{"formula": "CdZnTeI2", "sg": "#44", "xc": "r²SCAN", "G [GPa]": 7, "Young's modulus E [GPa]": 18}
{"formula": "YMg3Hf12C4N12", "sg": "#229", "xc": "r²SCAN", "G [GPa]": 192, "Young's modulus E [GPa]": 457}
{"formula": "Co3RhSn3Ge3Te6", "sg": "#148", "xc": "r²SCAN", "G [GPa]": 58, "Young's modulus E [GPa]": 141}
{"formula": "Nb2SiTe4", "sg": "#14", "case": "no spin", "xc": "r2SCAN+rVV10", "G [GPa]": 25.4, "Young's modulus E [GPa]": 62.8}
{"formula": "Ti4AlSiN2", "sg": "P-6m2", "xc": "r²SCAN", "G [GPa]": 126, "Young's modulus E [GPa]": 307}
{"formula": "Ag3Cd3Ga11Te20", "sg": "R3", "xc": "r2SCAN+rVV10", "G [GPa]": 15, "Young's modulus E [GPa]": 38}
{"formula": "Mg2Cu3Zn", "sg": "#166", "xc": "r²SCAN", "G [GPa]": 44, "Young's modulus E [GPa]": 116}
{"formula": "SrTa2V2O11", "sg": "Cc", "xc": "r²SCAN", "G [GPa]": 42, "Young's modulus E [GPa]": 103}